| Formula | Space group | Case | Theory | Result |
|---|---|---|---|---|
| Zn2Pt2SnO8 | C2/m | - | r²SCAN | volume 11.8 Å^3/atom |
| Hf2IrAl3 | R-3m | (21-31) surface plane | r²SCAN | work function 3.89 eV |
| LaTcO5 | P4/nmm | - | r²SCAN | ΔHf -2.30 eV atom⁻¹ |
| SbBrF2 | P21/c | - | r2SCAN+D4 | volume 24.3 Å^3/atom |